AgNaCu2Se2 (P-3m1)
functional: GGA-PBEsol
elastic constant C$_{33}$: 48.99 GPa
elastic constant C$_{44}$: 13.87 GPa
VRH Poisson's ratio: 0.361
longitudinal acoustic velocity (polycrystalline average): 3.446 km/s
S-wave velocity of the polycrystalline material: 1.607 km/s
θ$_D$ from the mean sound velocity: 204.4 K

ZrTaNbRu3 (P4mm)
functional: GGA-PBEsol
elastic constant C$_{33}$: 282.9 GPa
elastic constant C$_{44}$: 66.08 GPa
direction-averaged Drude plasma frequency: 4.817 eV
ω$_p$ (basal plane): 4.728 eV
c-axis Drude plasma frequency: 4.992 eV
direction-averaged ρλ: 9.345 10⁻¹⁶ Ω m²

Zr5TaAu2 (P-4m2)
functional: GGA-PBEsol
elastic constant C$_{33}$: 287.2 GPa
elastic constant C$_{44}$: 54.45 GPa
VRH Poisson's ratio: 0.293
longitudinal acoustic velocity (polycrystalline average): 4.657 km/s
S-wave velocity of the polycrystalline material: 2.521 km/s
θ$_D$ from the mean sound velocity: 310.4 K

V$_2$Ta$_2$CN$_3$ (P3m1)
functional: GGA-PBEsol
elastic constant C$_{33}$: 852.2 GPa
elastic constant C$_{44}$: 204.4 GPa
VRH Poisson's ratio: 0.227
longitudinal acoustic velocity (polycrystalline average): 7.580 km/s
S-wave velocity of the polycrystalline material: 4.506 km/s
θ$_D$ from the mean sound velocity: 696.1 K

SrCo$_2$Sn$_2$ intermetallic (I4/mmm)
functional: HSE
elastic constant C$_{33}$: 112.8 GPa
elastic constant C$_{44}$: 45.18 GPa
VRH Poisson's ratio: 0.242
longitudinal acoustic velocity (polycrystalline average): 4.448 km/s
S-wave velocity of the polycrystalline material: 2.594 km/s
θ$_D$ from the mean sound velocity: 311.7 K

Mg$_6$InSn intermetallic (P$\bar{6}$m2)
functional: GGA-PBEsol
elastic constant C$_{33}$: 78.48 GPa
elastic constant C$_{44}$: 11.30 GPa
VRH Poisson's ratio: 0.321
longitudinal acoustic velocity (polycrystalline average): 4.343 km/s
S-wave velocity of the polycrystalline material: 2.228 km/s
θ$_D$ from the mean sound velocity: 264.9 K

tantalum molybdenum silicide TaMoSi (P$\bar{6}$2m)
functional: HSE
elastic constant C$_{33}$: 388.0 GPa
elastic constant C$_{44}$: 160.5 GPa
VRH Poisson's ratio: 0.266
longitudinal acoustic velocity (polycrystalline average): 6.268 km/s
S-wave velocity of the polycrystalline material: 3.540 km/s
θ$_D$ from the mean sound velocity: 474.2 K

cesium lithium antimonide Cs$_3$Li$_3$Sb$_2$ (R$\bar{3}$m)
functional: GGA-PBEsol
elastic constant C$_{33}$: 20.93 GPa
elastic constant C$_{44}$: 7.12 GPa
VRH Poisson's ratio: 0.334
longitudinal acoustic velocity (polycrystalline average): 2.336 km/s
S-wave velocity of the polycrystalline material: 1.165 km/s
θ$_D$ from the mean sound velocity: 115.7 K